{"formula": "SrZn2P2(0001)/SrWO4(101) stack", "xc": "r²SCAN+rVV10 with HSE06 band edges", "ΔE_v (SrZn2P2 relative to SrWO4) [eV]": 3.30, "ΔE_c (SrZn2P2 relative to SrWO4) [eV]": -1.21}
{"formula": "C2/c LaNbO4(010) on Cmcm Ta3N5(110)", "xc": "r²SCAN+rVV10 with HSE06 band edges", "ΔE_v (LaNbO4 relative to Ta3N5) [eV]": -2.58, "ΔE_c (LaNbO4 relative to Ta3N5) [eV]": 0.45}
{"formula": "F-43m ScPtSb(110) on F-43m InAs(110)", "xc": "r²SCAN+rVV10 with HSE06 band edges", "ΔE_v (ScPtSb relative to InAs) [eV]": 1.23, "ΔE_c (ScPtSb relative to InAs) [eV]": 1.72}
{"formula": "P-3m1 MgO2H2(0001) on I-42d AgGaTe2(103)", "xc": "r²SCAN+rVV10 with HSE06 band edges", "ΔE_v (MgO2H2 relative to AgGaTe2) [eV]": -0.61, "ΔE_c (MgO2H2 relative to AgGaTe2) [eV]": 4.87}